1. Co2TeSeS2 (P21, #4), 2 + 2 superlattice: r²SCAN (remark: doubtful: the cells may be in different spin or electronic states, so their differences needn't come from the stated change) density of states within about 0.4 eV of the Fermi level 0.763 states/eV per atom
2. Hf2ZrTiSi4 (Pm): TPSS density of states within about 0.4 eV of the Fermi level 0.326 states/eV per atom